r²SCAN+U gives LaCu3Ti4O12 (Im-3) an electrons per atom (filled shells, Ti 3d) of 1.9, a band centre from the Fermi level (filled shells, Ti 3d) of -5.38 eV, an electrons per atom (filled shells, O 2p) of 4.9 and a band centre from the Fermi level (filled shells, O 2p) of -4.72 eV.